DFT results

Compound & Symmetry & Theory & Result \\
\hline
stannite CuZn2GaSe4 & I-42m & the study of doping limits (r2SCAN, against HSE06's band edges) & n-type doping limit below the conduction-band bottom 0.54 eV; p-type doping limit above the valence-band top 0.25 eV \\
Sc3RhO6 & R-3 & the study of doping limits (r2SCAN, against HSE06's band edges) & n-type doping limit below the conduction-band bottom 1.32 eV; p-type doping limit above the valence-band top -0.33 eV \\
LiLa(CN2)2 & P21/m & the study of doping limits (r2SCAN, against HSE06's band edges) & n-type doping limit below the conduction-band bottom 0.38 eV; p-type doping limit above the valence-band top 1.90 eV \\
LiNbO3-type ZnSnO3 & R3c & the study of doping limits (r2SCAN, against HSE06's band edges) & n-type doping limit below the conduction-band bottom -0.83 eV; p-type doping limit above the valence-band top 1.84 eV; lower doping limit -0.83 eV \\
BaCa2In6O12 & P-6 & the study of doping limits (r2SCAN, against HSE06's band edges) & n-type doping limit below the conduction-band bottom 1.34 eV; p-type doping limit above the valence-band top 1.26 eV \\
Ga2AlAs3 & I-4m2 & the study of doping limits (r2SCAN+rVV10, against HSE06's band edges) & n-type doping limit below the conduction-band bottom -0.09 eV; p-type doping limit above the valence-band top -0.57 eV \\
Ga4GeAs2Se & I-42m & the study of doping limits (r2SCAN+rVV10, against HSE06's band edges) & n-type doping limit below the conduction-band bottom 0.59 eV; p-type doping limit above the valence-band top 0.31 eV \\
LaTa3O9 & Pnma & the study of doping limits (r2SCAN, against HSE06's band edges) & n-type doping limit below the conduction-band bottom 0.01 eV; p-type doping limit above the valence-band top 1.63 eV \\
Ag2HgGeTe4 & I-4 & the study of doping limits (r2SCAN, against HSE06's band edges) & n-type doping limit below the conduction-band bottom -0.02 eV; p-type doping limit above the valence-band top -0.01 eV; lower doping limit -0.02 eV \\
Aurivillius-phase Bi2W2O9 & Pbcn & the study of doping limits (r2SCAN, against HSE06's band edges) & n-type doping limit below the conduction-band bottom 0.17 eV; p-type doping limit above the valence-band top 1.46 eV \\
monoclinic ZnWO4 & - & the study of doping limits (r2SCAN, against HSE06's band edges) & n-type doping limit below the conduction-band bottom 0.01 eV; p-type doping limit above the valence-band top 1.57 eV \\
TbSbTe3 & R3m & the study of doping limits (r2SCAN+rVV10, against HSE06's band edges) & n-type doping limit below the conduction-band bottom 0.59 eV; p-type doping limit above the valence-band top -0.18 eV; lower doping limit -0.18 eV \\
Cu2CdO4 & I41/a & the study of doping limits (r2SCAN, against HSE06's band edges) & n-type doping limit below the conduction-band bottom -1.55 eV; p-type doping limit above the valence-band top 0.19 eV; lower doping limit -1.55 eV \\
KNO2 & P21/c & the study of doping limits (r2SCAN, against HSE06's band edges) & n-type doping limit below the conduction-band bottom 0.03 eV \\
TeS2 & R-3m & the study of doping limits (r2SCAN+rVV10, against HSE06's band edges) & n-type doping limit below the conduction-band bottom 0.13 eV; p-type doping limit above the valence-band top 0.78 eV \\
Ba2CaMoO6 & Fm-3m & the study of doping limits (r2SCAN+rVV10, against HSE06's band edges) & n-type doping limit below the conduction-band bottom -0.92 eV \\
Na2ZrO3 & C2/c & the study of doping limits (r2SCAN, against HSE06's band edges) & n-type doping limit below the conduction-band bottom 0.38 eV \\
MgAl2SiN4 & I-42m & the study of doping limits (r2SCAN, against HSE06's band edges) & n-type doping limit below the conduction-band bottom 0.00 eV; p-type doping limit above the valence-band top 1.95 eV; lower doping limit 0.00 eV \\
BaCaSi & Pnma & the study of doping limits (r2SCAN, against HSE06's band edges) & n-type doping limit below the conduction-band bottom -0.81 eV \\
Cu2HgSnTeSe3 & Cm & the study of doping limits (r2SCAN+rVV10, against HSE06's band edges) & n-type doping limit below the conduction-band bottom -0.241 eV; p-type doping limit above the valence-band top -0.10 eV \\
Cu2HgIn2S5 & Cm & the study of doping limits (r2SCAN, against HSE06's band edges) & n-type doping limit below the conduction-band bottom 0.07 eV; p-type doping limit above the valence-band top 0.12 eV \\
Mg2Ge2As3P & C2 & the study of doping limits (r2SCAN, against HSE06's band edges) & n-type doping limit below the conduction-band bottom 0.24 eV; p-type doping limit above the valence-band top 0.21 eV; higher doping limit 0.24 eV \\
Al4SnC4 & P63mc & the study of doping limits (r2SCAN, against HSE06's band edges) & n-type doping limit below the conduction-band bottom 1.92 eV; p-type doping limit above the valence-band top 0.41 eV; higher doping limit 1.92 eV \\
Sb4Te3Se3 & Cm & the study of doping limits (r2SCAN+rVV10, against HSE06's band edges) & n-type doping limit below the conduction-band bottom 0.09 eV; p-type doping limit above the valence-band top -0.47 eV \\
Ca2Hf3O8 & C2/m & the study of doping limits (r2SCAN, against HSE06's band edges) & n-type doping limit below the conduction-band bottom 0.14 eV; p-type doping limit above the valence-band top 1.76 eV \\
AgCuIn2Te4 & I-4 & the study of doping limits (r2SCAN, against HSE06's band edges) & n-type doping limit below the conduction-band bottom 0.12 eV; p-type doping limit above the valence-band top -0.15 eV \\
CdSb4Te7 & P-3m1 & the study of doping limits (r2SCAN+rVV10, against HSE06's band edges) & n-type doping limit below the conduction-band bottom 0.38 eV; p-type doping limit above the valence-band top 0.12 eV \\
AlSiTe3 & P-31m & the study of doping limits (r2SCAN+rVV10, against HSE06's band edges) & n-type doping limit below the conduction-band bottom 0.02 eV; p-type doping limit above the valence-band top 0.05 eV \\
InSbS3 & Pnma & the study of doping limits (r2SCAN, against HSE06's band edges) & n-type doping limit below the conduction-band bottom 0.26 eV; p-type doping limit above the valence-band top 0.80 eV; lower doping limit 0.26 eV \\
Sb2Se2S & R-3m & the study of doping limits (r2SCAN+rVV10, against HSE06's band edges) & n-type doping limit below the conduction-band bottom 0.02 eV; p-type doping limit above the valence-band top -0.42 eV \\
SrSi7As10 & P1 & the study of doping limits (r2SCAN, against HSE06's band edges) & n-type doping limit below the conduction-band bottom -0.10 eV; p-type doping limit above the valence-band top 0.21 eV; lower doping limit -0.10 eV \\
In2AsP & P-4m2 & the study of doping limits (r2SCAN+rVV10, against HSE06's band edges) & n-type doping limit below the conduction-band bottom -1.05 eV; p-type doping limit above the valence-band top -0.52 eV \\